Simulation summary

Q: What does r2SCAN give for an O atom (bonded to 1 In, 2 Ga and 1 Zn; 3.66 Å from the defect) at an O vacancy (charge +2; the missing O was bonded to 2 In and 1 Ga; nearest metals In at 2.5 Å, Ga at 3.0 Å, In at 3.0 Å, Zn at 3.1 Å and In at 3.3 Å) in low-density amorphous InGaZnO4 (5.53 g/cm³) (remark: not checked against measurements; a learned potential made the glass; without the cell's charged background, about 0.2 eV higher per unit of positive charge; with the core hole its sign may differ)?
A: The initial-state chemical shift of the O 1s binding energy from its mean in the defect-free film is 0.16 eV and the change in the atom's initial-state O 1s binding energy on introducing the defect is -0.19 eV.

Q: What does r2SCAN give for an O atom (neighbours Ga at 1.84 Å (which has 4 O), Ga at 1.87 Å (4 O), Zn at 2.01 Å (5 O)) in amorphous indium gallium zinc oxide with an atomic ratio of In:Ga:Zn = 1:3:6 (defect-free quenched configuration #1) (remark: not checked against measurements; a learned potential made the glass)?
A: The initial-state chemical shift of the O 1s binding energy from its mean in the defect-free film is 0.07 eV.

Task: estimate the r2SCAN result for an O atom (bonded to 4 In; to 3 In and 1 Ga without the defect; 3.38 Å from the defect) at interstitial H (charge -1; as a hydroxyl; nearest metals Ga at 2.4 Å, In at 2.6 Å, In at 2.7 Å, Ga at 2.8 Å and Ga at 2.9 Å) in amorphous oxide of In and Ga in the atomic ratio 1:1 (remark: not checked against measurements; a learned potential made the glass; the structure isn't a minimum in HSE06; metals trap two of the electrons, and in HSE06 such forms are almost never as stable as charge +1; includes a lasting rearrangement of the glass; without the cell's charged background, about 0.2 eV higher per unit of positive charge; with the core hole its sign may differ).
Answer: initial-state chemical shift of the O 1s binding energy from its mean in the defect-free film -0.32 eV and change in the atom's initial-state O 1s binding energy on introducing the defect -0.05 eV

Q: What does r2SCAN give for an O atom (bonded to 3 In; to 3 In and 1 Zn without the defect; 2.42 Å from the defect) at an O vacancy (charge +2; the missing O was bonded to 4 In; nearest metals In at 2.1 Å, In at 2.3 Å, In at 2.3 Å, In at 2.6 Å and Zn at 3.0 Å) in amorphous oxide of In and Zn in the atomic ratio 1:1 (remark: not checked against measurements; a learned potential made the glass; without the cell's charged background, about 0.2 eV higher per unit of positive charge; with the core hole its sign may differ)?
A: The initial-state chemical shift of the O 1s binding energy from its mean in the defect-free film is 0.10 eV and the change in the atom's initial-state O 1s binding energy on introducing the defect is -0.22 eV.

Task: estimate the r2SCAN result for an O atom (neighbours Ga at 1.83 Å (which has 4 O), Ga at 1.85 Å (3 O); 2.67 Å from the defect) at interstitial H (charge -1; as H on metal; nearest metals Ga at 1.5 Å, Ga at 2.7 Å, In at 2.8 Å, Ga at 3.0 Å and Ga at 3.0 Å) in amorphous indium gallium zinc oxide with an atomic ratio of In:Ga:Zn = 1:2:1 (remark: not checked against measurements; a learned potential made the glass; usually not the lowest form at this charge; includes a lasting rearrangement of the glass; without the cell's charged background, about 0.2 eV higher per unit of positive charge; with the core hole its sign may differ).
Answer: initial-state chemical shift of the O 1s binding energy from its mean in the defect-free film -0.68 eV and change in the atom's initial-state O 1s binding energy on introducing the defect -0.13 eV

Q: What does r2SCAN give for an O atom (neighbours Ga at 1.83 Å (which has 4 O), Zn at 1.92 Å (4 O), In at 2.17 Å (5 O), In at 2.63 Å (6 O); 2.9 Å from the defect) at an O vacancy (charge +2; the missing O was bonded to 2 In and 1 Ga; nearest metals In at 2.3 Å, Ga at 2.4 Å, In at 2.4 Å, In at 2.7 Å and Ga at 3.5 Å) in amorphous indium gallium zinc oxide with an atomic ratio of In:Ga:Zn = 2:1:1 (remark: not checked against measurements; a learned potential made the glass; includes a lasting rearrangement of the glass; without the cell's charged background, about 0.2 eV higher per unit of positive charge; with the core hole its sign may differ)?
A: The initial-state chemical shift of the O 1s binding energy from its mean in the defect-free film is 0.36 eV and the change in the atom's initial-state O 1s binding energy on introducing the defect is 0.57 eV.

Q: What does r2SCAN give for an O atom (bonded to 1 In, 1 Ga and 1 Zn; 3.59 Å from the defect) at an O vacancy (charge 0; the missing O was bonded to 1 In and 2 Zn; nearest metals In at 1.8 Å, Zn at 1.8 Å, Zn at 2.2 Å, Zn at 2.8 Å and In at 3.4 Å) in amorphous In-Ga-Zn oxide (In:Ga:Zn = 1:1:2) (remark: not checked against measurements; a learned potential made the glass; with the core hole its sign may differ)?
A: The initial-state chemical shift of the O 1s binding energy from its mean in the defect-free film is 0.23 eV and the change in the atom's initial-state O 1s binding energy on introducing the defect is -0.13 eV.

Q: What does r2SCAN give for an O atom (bonded to 3 In; 3.18 Å from the defect) at an O vacancy holding two H (charge +2; as one H on metal and a hydroxyl; the missing O was bonded to 4 In; nearest metals In at 1.9 Å, In at 2.2 Å, In at 2.3 Å, In at 2.5 Å and In at 3.7 Å) in amorphous form of In2O3 (remark: not checked against measurements; a learned potential made the glass; without the cell's charged background, about 0.2 eV higher per unit of positive charge; with the core hole its sign may differ)?
A: The initial-state chemical shift of the O 1s binding energy from its mean in the defect-free film is -0.03 eV and the change in the atom's initial-state O 1s binding energy on introducing the defect is 0.15 eV.